DFT results

TaF* → Ta* + F* on Si-terminated TaSi2(10-12) was studied in RPBE//rev-vdW-DF2 (remark: the top lies below the separated reactants or products), where its activation barrier from the adsorbed reactant equals 1.32 eV.

Within r²SCAN, Ag_Rh in Rh in Fm-3m is found to have a relaxation volume (216-site supercell) of 3.3 Å³, a distance from the defect atom to the nearest Rh atom of 2.73 Å and a Bader charge of the Ag defect atom of 0.06 e.

wurtzite-type AlN with calcium substituted on 8.33% and hafnium on 8.33% of the cation sites ((0001) film, εxx = εyy = -3%, single SQS cell (Al40Ca4Hf4N48)) was studied in r²SCAN+rVV10 (remark: not checked against measurements), where its lattice constant a equals 3.107 Å and its lattice constant c equals 5.159 Å.

Within r²SCAN, Re_Si in β-Si3N4 in P6_3/m (total spin moment of 1 μB in the -4 charge state and 2 μB in the -5 charge state, with a metastable structure in the -4 charge state) (remark: one charge is never the lowest (negative U); a lower electronic state was found; an unsure charge correction; such values missed their lab check) is found to have a relaxation energy (charge -4, from the geometry of charge -5) of 0.60 eV, a Huang Rhys factor (charge -4, from the geometry of charge -5) of 13, an effective phonon energy (charge -4, along the -4/-5 configuration coordinate) of 34 meV, a relaxation energy (charge -5, from the geometry of charge -4) of 0.65 eV, a Huang Rhys factor (charge -5, from the geometry of charge -4) of 13 and an effective phonon energy (charge -5, along the -4/-5 configuration coordinate) of 39 meV.